Crystal	Space group	System	Theory	Remark	Result	lab value
4H-silicon carbide	-	B(Si)-S(C) complex, 4H polytype, charge 0, C3v symmetry, atom: the defect's B, with 3 C and 1 S as neighbours	RPBE at r²SCAN's lattice	-	ωE (stiffest axis, all other atoms clamped) 693 cm^-1	-
atomic O on F-precovered Mo(321) (10.8 F/nm²)	-	1.11 nm² surface supercell	r²SCAN+rVV10//rev-vdW-DF2	the same calculation in rev-vdW-DF2 missed its lab check on clean surfaces	ΔE_form (ref. H2O(g) and H2(g)) -1.31 eV; weakening of adsorption relative to the clean surface (positive if weaker) 0.64 eV	-
AlN(10-10), outermost Al atoms each bonded to one NH2, outermost N atoms each bonded to one H	-	reaction N-H* + AlHMe2 → N-AlMe2* + H2 (first ligand exchange), surface cell area 0.93 nm²	rev-vdW-DF2//r²SCAN+rVV10	not checked against measurements	ΔE_ads before reaction (negative if bound) -1.51 eV; ΔE_rxn from the separated reactants to the separated products -1.87 eV; ΔE_rxn from the separated reactants to the separated products, at the most favourable site found -2.13 eV; energy of the adsorbed products relative to the separated reactants, before desorption -0.82 eV	-
aqueous cleavage of the Ge-Ge bond of GeH2-Ge on an edge of a ten-atom cage cut from germanium and capped with H, as on a (100) face (a cluster model of germanium) by OH⁻	-	3 additional explicit water molecules, 1 M etchant, direct pathway without adduct formation	ωB97M-V/SMD//B3LYP-D4	this method missed its lab check; ωB97M-V's barriers for Ge and SiGe are far above those from measured etch rates	Gibbs energy of activation at 25 °C taken as the largest increase from the reactants or any preceding minimum 116.0 kJ/mol; log10(k_Eyring/s⁻¹) per bond at 25 °C with 1 mol/L etchant -7.5; log_10 of the per-bond second-order Eyring rate constant (M⁻¹ s⁻¹) at 25 °C in the dilute limit -7.5	-
bimolecular gas-phase exchange Co(CH2CHCH2)(CO)3 + SiCl4 → CoCl(CO)3 + SiCl3CH2CHCH2	-	-	transition-state theory with Eckart tunneling on ωB97M-V//ωB97X-D3(BJ)	not checked against measurements; needs a change of spin, so may be far slower; another path, which needs no crossing of spins, may set the rate	log10 of the fraction of collisions that react via the triplet pathway at 100 °C in the high-pressure limit -22.1; log10 of the fraction of collisions that react via the triplet pathway at 200 °C in the high-pressure limit -18.3; log10 of the fraction of collisions that react via the triplet pathway at 300 °C in the high-pressure limit -15.7; log10 of the fraction of collisions that react via the triplet pathway at 400 °C in the high-pressure limit -14.0	-
As2Se3 (arsenic selenide)	C2/m	Be(As), 4i Wyckoff site, 6 Se neighbours, mean distance 2.68 Å, chemical potentials set to the elemental phases	r²SCAN+rVV10 with HSE06 band edges	not checked against measurements	E_form (EF at midgap) -0.93 eV; q minimizing the formation energy E_f(q) at EF = Eg/2 above the VBM -1 e	-
gaseous BMeEt	-	name: ethyl(methyl)boron	binary-encounter-Bethe (BEB) theory on Hartree-Fock orbitals with an ωB97M-V threshold	this method missed its lab check	peak electron-impact TICS 10.8 Å²	-
dissociation of adsorbed Rh(CH2CHCH2)(CO)2 into adsorbed Rh(CH2CHCH)(CO)2 and H on CO-precovered Rh(211) (7.5 CO per nm²)	-	1.07 nm² surface supercell	optB88-vdW//rev-vdW-DF2	the same calculation in rev-vdW-DF2 missed its lab check on clean surfaces' barriers; the barrier may be too high, as the path starts above the reactants' lowest state; the layer rearranges into a higher form than its reference, and a lower one may exist; it binds differently on the clean surface	change in transition-state energy from the clean surface, with both energies relative to the gas 2.34 eV	-
cubic yttria	-	Al(Y)-Al(Y) complex, charge 0, on the Y site with 6 O at 2.25 to 2.33 Å and the Y site with 6 O at 2.28 Å, atom: O with 1 Al at 1.86 Å and 2 Y at 2.21 to 2.26 Å, 1.9 Å from the defect	HSE06 ΔSCF on r²SCAN geometries	such values missed their lab check	O 1s core-level binding energy shift from the defect-free crystal -0.48 eV	-
the reaction SiCl3N(C(CH3)(NCH3))(CH3)* → Me-amd* + SiCl3* on Ni/Si-terminated NiSi(010) (axes b < a < c)	-	Me-amd: N,N'-dimethylacetamidinate	r²SCAN+rVV10//rev-vdW-DF2	the same calculation in rev-vdW-DF2 missed its lab check; a lower, chelated state may have been missed; the saddle is mainly another motion than the bond's breaking	activation energy from the adsorbed reactant 1.22 eV	-
amorphous indium zinc oxide with an atomic In:Zn ratio of 1:3	-	In atom (with a share of the trapped electrons; neighbours O at 2.12, 2.18, 2.28 and 2.30 Å; nearest metal Zn at 2.86 Å; 1.71 Å from the defect) at an O vacancy with one H 2.4 Å away (charge -1; as H on metal; the missing O was bonded to 1 In and 3 Zn; the metals nearest to the vacant site are In at 1.7 Å, Zn at 1.8 Å, Zn at 2.0 Å, Zn at 2.3 Å and In at 3.3 Å)	r2SCAN	such values missed their lab check, which had only other elements; a learned potential made the glass; it may ionize in a larger cell; metals trap two of the electrons, and in HSE06 such forms are almost never as stable as charge +1	¹¹⁵In NQCC (C_Q) -250 MHz; asymmetry parameter η of the electric field gradient tensor 0.89	-
cubic BAs	F-43m	C on As's site next to a vacancy of B, charge -1, C3v symmetry, local vibrational mode: the 4th highest of 5, in a phonon gap	r2SCAN	its lab check passed, but had no case like this; the ground state's spin is unsure; another spin is lower in r2SCAN	ω_harm 411 cm^-1; ω_harm (¹²C → ¹³C at the defect's C) 400 cm^-1	-
β-Si3N4(0001) with 6.0 OH and 6.0 NH per nm²	-	surface N atom (bonded to 2 H and 2 Si; donating 2 H bonds to O; 1.3 Å below the adsorbate-free surface's top heavy atom) beside intact adsorbed BCl3, coverage 0.67 per nm²	HSE06 ΔSCF on r²SCAN+rVV10 geometries	its lab check passed, but had no case like this; the surface is metastable, as it has a lower form; a bond of the surface opens	N 1s BE (vs. E_vac of the adsorbate-free surface, one-point calibration to experiment) 405.77 eV; ΔEB(N 1s) relative to the substrate line 2.87 eV	-
a-In-Nb-O (In:Nb = 5:1) containing an H_i defect	-	12 sampled electron trap sites, EF at the CBM	HSE06 (relaxed in HSE06)	a learned potential made the glass; not checked against measurements; single trapped electrons weren't searched, and may be lower in hybrids	fraction of sites where charge state +1 has the lowest formation energy 100 %	-
the gas-phase protolysis Ta(CH3)3ClI + HI → Ta(CH3)3I2 + HCl	-	-	PBE0-D3(BJ)//ωB97X-D3(BJ)	the same calculation in ωB97M-V missed its lab check on activation energies	enthalpy of activation at 298 K (singlet pathway, from separated reactants) 45.1 kJ/mol	-
amorphous In-Ga-Zn-O (In:Ga:Zn = 1:2:1)	-	O atom (of a hydroxyl; neighbours In at 2.20 Å (which has 5 O), In at 2.20 Å (6 O), Ga at 2.29 Å (5 O); H at 0.994 Å; 0.99 Å from the defect) at interstitial H (charge -1; as a hydroxyl; nearest metals In at 2.6 Å, In at 2.6 Å, Ga at 2.7 Å, Ga at 2.8 Å and Ga at 3.0 Å)	HSE06 on r²SCAN geometries	such values missed their lab check; a learned potential made the glass; metals trap two of the electrons, and in HSE06 such forms are almost never as stable as charge +1; includes a lasting rearrangement of the glass; the sign means little, as η is near 1	¹⁷O NMR quadrupolar coupling parameter C_Q -4.34 MHz; asymmetry parameter η of the electric field gradient tensor 0.95	-
rhombohedral bismuth(III) telluride	R-3m	Zn(Bi)	r²SCAN+rVV10	-	closest zinc–tellurium distance, charge state -1 2.60 Å; Δr(Zn) from the lattice site, q = -1 1.21 Å	-
praseodymium-doped tetragonal Hf0.5Zr0.5O2 (space group P42/nmc) with Pr on 6.25% of its cation sites and compensating vacancies on 1.56% of its O sites	-	σ = 0, single SQS configuration, Hf15Zr15Pr2O63	r²SCAN+rVV10	this method missed its lab check; the tetragonal cell is distorted, and is tetragonal only on average	relative energy (polar Pca2_1 phase = 0) 18.9 meV per formula unit	-
monoclinic hafnia	P2_1/c	Ca(Hf)-S(O) complex, charge +1, spin 1/2, on the O site with 3 Hf at a mean 2.08 Å, about C1 symmetry, nucleus: Ca with 6 O at 2.15 to 2.42 Å and 1 S at 2.68 Å, part of the defect, 2.68 Å from the atom with the most spin	HSE06	this charge is never the stable one; the isotropic part lacks core polarization	Ca-43 hyperfine principal value with the smallest modulus 0.64 MHz; intermediate-magnitude principal value of the ⁴³Ca hyperfine tensor 0.74 MHz; ⁴³Ca principal hyperfine constant A3 (largest in magnitude) -2.18 MHz	-
amorphous In-Zn oxide (In:Zn = 1:2)	-	O atom (bonded to 3 In and 1 Zn; to 2 In and 2 Zn without the defect; 3.67 Å from the defect) at interstitial H (charge -1; as a hydroxyl; nearest metals Zn at 2.4 Å, Zn at 2.5 Å, Zn at 2.5 Å, Zn at 2.5 Å and In at 3.1 Å)	r2SCAN	not checked against measurements; a learned potential made the glass; it may ionize in a larger cell; metals trap two of the electrons, and in HSE06 such forms are almost never as stable as charge +1; includes a lasting rearrangement of the glass; without the cell's charged background, about 0.2 eV higher per unit of positive charge; with the core hole its sign may differ	initial-state chemical shift of the O 1s binding energy from its mean in the defect-free film -0.19 eV; change in the atom's initial-state O 1s binding energy on introducing the defect -0.23 eV	-
gaseous InEt3	-	name: triethylindium	binary-encounter-Bethe (BEB) theory on Hartree-Fock orbitals with an ωB97M-V threshold	this method missed its lab check	peak electron-impact TICS 21.6 Å²	-
GaP (gallium(III) phosphide)	-	Cd(Ga)-V(P) complex, charge 0, atom: P with 3 Ga at 2.33 to 2.36 Å and 1 Cd at 2.65 Å, 2.6 Å from the defect	PBEsol ΔSCF on r²SCAN geometries	such values missed their lab check, which had only other elements; one k-point can split like atoms by about 0.3 eV	P 2p core-level binding energy shift from the defect-free crystal -0.45 eV	-
Hf (hafnium)	P6_3/mmc	(11-20) slab, 16.0 Å thick slab, relaxed (1×1) surface, cleaved between atomic layers 1.60 Å apart	r2SCAN	r2SCAN probably overstates the clean faces' magnetism	work function Φ 3.1 eV	Hf (cubic, Im-3m): work function 3.53 eV (high-temperature phase, wire heated in vacuum, thermionic emission)
reaction Ru(hfac)2(CO)2(g) + 5/3 O3(g) → Ru(s) + 2 CF3CHO(g) + 3 CF2O(g) + CO2(g) + 4 CO(g)	-	hfac: hexafluoroacetylacetonate	r²SCAN+rVV10//rev-vdW-DF2	this method missed its lab check, putting depositions too far uphill	electronic reaction energy ΔEr -6.49 eV; Gibbs reaction energy at 200 °C, all gases at 1 bar each -12.98 eV; Gibbs reaction energy at 300 °C, all gases at 1 bar each -14.23 eV; Gibbs reaction energy at 400 °C, all gases at 1 bar each -15.46 eV	-
a-HfO2/a-InGaZn4O7 stack	-	Hf atom (bonded to 7 O at 2.00 to 2.31 Å; 2.4 Å from the defect's centre; 1.4 Å into the amorphous HfO2 from the interface) at an O vacancy with added 2 H (charge +4; 0.5 Å into the amorphous InGaZn4O7 from the interface) in a stack	HSE06 ΔSCF	atoms' shifts narrowly missed their lab check; one small model of the interface; includes a wider rearrangement of the stack; an unsure alignment; atoms move off their sites; the passivant doesn't stay bonded at the defect; the defect has rebonded away from its first site; the frozen core made Hf's shifts 21% too large in test molecules	hafnium 4f binding energy minus its average over the interior of the amorphous HfO2 lacking the defect 0.70 eV	-
theta-aluminum oxide	-	V(Al)-H(i) complex, charge +1, spin 3/2, on the Al site with 4 O at a mean 1.77 Å, about Cs symmetry, nucleus: O with 3 Al at 1.80 to 1.94 Å, 4.76 Å from the atom with the most spin, mean of 2 alike	r²SCAN on HSE06 geometries	in a test radical the isotropic part was over 25% off the all-electron value	isotropic part of the ¹⁷O hyperfine tensor -20.1 MHz; electron–nuclear dipolar coupling constant T for ¹⁷O (A∥ = A_iso + 2T) -23.6 MHz	-
SiF3CH3(ads) → SiF2CH3(ads) + F(ads) on the Pt(111) surface	-	-	RPBE//rev-vdW-DF2	the reactant is unbound in this method, so this means little	activation energy from the adsorbed reactant 1.65 eV	-
near-interfacial O_i defect in an a-Al2O3/a-InGaZnO4 stack	-	1.5 Å into the amorphous InGaZnO4 from interface 2, bonded to 1 In + 2 O at charge +2, bonded to 1 Al + 1 Ga + 1 In + 1 Zn at charge -2	HSE06	one site in one model; includes a wider rearrangement of the stack; not converged with the cell's size; its depth differs with its charge; this method missed its lab check	+1/-2 CTL referenced to the VBM of amorphous InGaZnO4 1.57 eV; EC − Et (+1/-2, a-InGaZnO4) 1.06 eV; +1/-2 CTL referenced to the VBM of amorphous Al2O3 1.45 eV; EC − Et (+1/-2, a-Al2O3) 3.99 eV	-
α-cristobalite SiO2(101) with a single-silanol density of 4.9 nm⁻²	-	band of the bend of OH bonded to Si (the higher in wavenumber of 2 such; one mode per cell) at the reacting site before the step Hf-O-H* + SiMe3(NMe2) → Hf-O-SiMe3* + HNMe2 (earlier: HfCl4 binds at O-H and loses Cl as HCl, then H2O replaces the grafted group's Cl with OH, releasing HCl (three times)), 1.6 nm² supercell	r²SCAN+rVV10	such values missed their lab check in r2SCAN+rVV10	harmonic vibrational wavenumber ν̃ 1088 cm^-1; harmonic band position after H → D exchange 808 cm^-1	-
cleavage of the Ga–P bond by H3PO4 in water for the Ga(OH)2(H2O)-PH2 cluster model of GaP	-	explicit solvation +1 H₂O, etchant 1 mol·L⁻¹, initial binding of the incoming group at the metal	B3LYP-D4/C-PCM	this method missed its lab check; the metal has fewer neighbors than in many solids, so may react far more easily than its film; the metal may hold too few waters; ωB97M-V's barriers on metals are below measured ones	ΔG at 25 °C from the lower to the upper of the two points defining the ωB97M-V barrier 59.8 kJ/mol	-
anatase TiO2 with 1 Y for Ti and 1 Sb for Ti in 16 formula units	-	lowest arrangement found, stress-free, space group C2, the ideal anatase cell's axes a ≤ b	LDA	not checked against measurements; the cell is polar, so this may be a frozen ferroelectric's response; includes local shifts around the defects	ionic contribution to the polarization based on formal charges 1.3 μC cm⁻²	-
gas-phase oxidative addition of SiH2Cl2 to IrCl(CO)3 to form IrH(SiHCl2)Cl(CO)3	-	-	ωB97M-V//ωB97X-D3(BJ)	this method missed its lab check on transition metals' reaction enthalpies	heat of reaction ΔH at 298 K -82.1 kJ/mol; reaction free energy ΔG at 100 °C and 1 bar -16.3 kJ/mol; reaction free energy ΔG at 200 °C and 1 bar 2.3 kJ/mol; reaction free energy ΔG at 300 °C and 1 bar 20.7 kJ/mol; reaction free energy ΔG at 400 °C and 1 bar 39.1 kJ/mol	-